Simulation summary

amorphous InGaZnO4, In atom (neighbours O at 2.06, 2.10, 2.10, 2.28 and 2.36 Å; nearest metal Ga at 2.96 Å; 2.15 Å from the defect) at an O vacancy (charge +1; the missing O was bonded to 2 In and 1 Ga; nearest metals Ga at 1.9 Å, In at 2.1 Å, In at 3.0 Å, Ga at 3.7 Å and Ga at 3.7 Å); LAK on r²SCAN geometries (remark: not checked against measurements; a learned potential made the glass; it may ionize in a larger cell; the isotropic part lacks core polarization; this form is never the stable one in HSE06); isotropic ¹¹⁵In hyperfine coupling: 584 MHz; principal ¹¹⁵In hyperfine value (smallest in size): 549 MHz; principal ¹¹⁵In hyperfine value (middle in size): 554 MHz; principal ¹¹⁵In hyperfine value (largest in size): 649 MHz
non-crystalline SiOₓ of composition x = 1.5 (Si44O66 cell), reaction Si-O + H2O → Si-OH + H-O of one molecule with one Si-O bond, one typical bond, r = 1.64 Å, θ(Si–O–Si) = 124°, nearest neighbors of attacked Si: 4 O, of leaving O: 2 Si; PBE0-D3(BJ) on r²SCAN+rVV10 geometries (remark: barely checked against measurements; the glass is a bond-switching model; probably about 0.2 eV too low, to judge by coupled cluster on molecules; the highest of 2 saddles; a higher saddle may lie on the way); transition-state energy (relative to the free gas and the empty glass): 1.56 eV; activation barrier (from the molecule's lowest state beside the bond): 2.13 eV
AlBrCl3(ads) → AlBrCl2(ads) + Cl(ads) on Al-terminated γ-TiAl(110); r²SCAN+rVV10//rev-vdW-DF2 (remark: the same calculation in rev-vdW-DF2 missed its lab check; DFT didn't follow the whole path; the slab's lower magnetic state isn't used); activation barrier from the adsorbed reactant: 1.10 eV
cubic Y2O3 [Ia-3], vacancy of Y, charge +1, spin 1, on the Y site with 6 O at a mean 2.28 Å, about C1 symmetry, nucleus: O with 3 Y at 2.15 to 2.26 Å, 3.29 Å from the atom with the most spin; DD-PBE0 on HSE06 geometries (remark: the state is in doubt); isotropic ¹⁷O hyperfine coupling a: -1.28 MHz; axial ¹⁷O hyperfine coupling b (A∥ = a + 2b): -1.53 MHz; quadrupole coupling eQVzz/h of ¹⁷O: -0.84 MHz; net spin on the atom (in its Voronoi cell): 0.017 electrons